Calculated properties

Na2NbO4Tl (100) (I-42m) (11.8 Å thick film) was studied in HSE06, where its EA equals 3.1 eV.
A film with its surfaces parallel to the (010) planes of CrV (approximately 10 Å thick, {110} in cubic notation, with molybdenum replacing the outermost chromium) was studied in PBEsol, where its calculated E_gap equals 0.0 eV.